Computed values

According to HSE06 hybrid DFT, magnesium vanadium oxide (MgV₄O₈) (Imm2) has a computed VBM–CBM gap of 2.11 eV. According to r2SCAN meta-GGA, Ga₇TcSi₈O₂₈ (P1) has an E_form of -2.49 eV per atom.